Calculations on the (100) surface of In2GaAs2Sb (Imm2) (6.5 Å film) with vdW-DF2 yield a valence band maximum below the vacuum level of 4.98 eV.

Calculations on an isolated sheet of Sb2Te3 with HSE06@PBE yield a computed Eg of 1.14 eV.